α-cristobalite SiO2(101) surface with a coverage of 4.9 F/nm², etch step (*O)2SiF2 + HF(g) + NH3(g) → (*O)SiF3 + *OH + NH3(g) (HF breaking the Si-O back bond, with NH3 as the proton's relay; once the site has reacted with 1 HF), 1.63 nm² supercell; r2SCAN+rVV10 (remark: the saddle covers only a later part of the step); zero-point correction to the activation barrier (from the start of the path) -0.12 eV; zero-point vibrational energy (ZPVE) contribution to the transition state energy relative to isolated reactants 0.14 eV
thermal ALD of TiSi2 on Si-terminated C49-TiSi2(021) (axes a < c < b) from TiCpCl3, then SiH3Cl, doses: 10 Pa for 2 s then 100 Pa for 10 s, with 5 s purges; a mean-field microkinetic model on rev-vdW-DF2 (worse than guessing on published processes) (remark: this model missed its lab check; the model has no sink for the precursor's carbon, so any that stays limits growth; saturation is unsure, as dense layers rebuild the surface; no growth of TiSi2; that may be false, as this functional puts deposition too far uphill); net growth per cycle (GPC) of Si at 100 °C 0.00 atoms/nm²; net growth per cycle (GPC) of Ti at 100 °C 0.00 atoms/nm²; net growth per cycle (GPC) of Si at 200 °C 0.00 atoms/nm²; net growth per cycle (GPC) of Ti at 200 °C 0.00 atoms/nm²
HF2⁻ attack on Si(SiH3)3–Br (molecular model of silicon after a halogen etch) in water with rupture of the Si–Br bond, 1 M etchant, 2 more waters treated explicitly, associative channel; LC-ωPBE-D3(BJ)/SMD//B3LYP-D4 (remark: this method missed its lab check; the change with temperature is unreliable; rough, as its top isn't a saddle); log₁₀(k_TST/s⁻¹) per bond (80 °C, [etchant] = 1 M) 6.7
Al2Sc in Fd-3m, free-standing (111) slab, 2.4 nm thick,, 21 atomic layers, Al termination top and bottom, bulk-truncated d12(Al–Sc) = 1.64 Å; PBEsol on rescaled r2SCAN geometries; Fermi-level DOS per atom 0.624 states/(eV atom)
clean Si(111)-(2×2) adatom–rest-atom surface, surface Si atom (bonded to 3 Si, and to C of the adsorbate; 0.3 Å above the adsorbate-free surface's top heavy atom) beside reacted AlMe2Cl (split into CH3AlCl (on Si) and CH3 (on Si)), adsorbate coverage of 0.65 per nm²; r2SCAN on r2SCAN+rVV10 geometries (remark: the real surface's full reconstruction is left out; other products may be lower); ground-state QTAIM charge of Si 0.81 e; final-state Bader charge of Si, including the core-hole charge -0.36 e
a single S adatom on Zr(0001); r2SCAN+rVV10 (remark: this method missed its lab check on barriers; the slab's magnetism may be an artefact); hopping diffusion barrier E_hop along the lowest-barrier direction 0.228 eV
monoclinic P21/c Hf0.5Zr0.5O2 with 12.5% cation-site Y doping and 3.12% of O sites vacant for charge compensation, on a (111) polar-phase template at +2% epitaxial strain, in its own energetically favored orientation, one Hf14Zr14Y4O62 quasirandom configuration; HSE06 on r2SCAN+rVV10 geometries (remark: not checked against measurements; the polar phase is strongly distorted); HOMO energy relative to the polar Pca2_1 film, anion-aligned -0.18 eV; conduction-band offset relative to the polar Pca21 film (anion-aligned) -0.28 eV
bare (110)-oriented NiAl surface, ordered monolayer of the phosphonic acid C11H23O3P (R-PO(OH)2 → RPO3H* + ½ H2, R = undec-10-enyl), grafting density 4.33 molecules/nm², 1 per simulation cell; rev-vdW-DF2 (remark: this kind of calculation missed its lab check; such changes were mostly too negative); overlayer-induced change in work function ΔW -1.61 eV